Computed values

amorphous Hf2Si2O5N2, reaction Hf-O + HBr → Hf-Br + H-O of one molecule with one Hf-O bond, at one 2.01 Å bond picked for a low transition state, with the attacked Hf bonded to 5 O and 1 N, and the leaving O to 1 Si and 2 Hf at angles of 94° and 162° to the bond by PBE0-D3(BJ) on r²SCAN+rVV10 geometries (remark: a learned potential made the glass; the molecule falls apart with no barrier) -> computed band gap Eg of the simulation cell (Γ point, product) 5.13 eV
a-As2Se3, reaction As-As + HCl → As-Cl + H-As of one molecule with one As-As bond, one 2.48 Å bond taken as representative, with the attacked As bonded to 2 Se and 1 As and the leaving As bonded to 2 Se and 1 As at angles of 97° and 102° to the bond by r²SCAN+rVV10 (remark: a learned potential made the glass) -> computed HOMO–LUMO gap at Γ of the initial molecule-free cell 1.53 eV, computed Eg (supercell, Γ, pre-reaction complex) 1.51 eV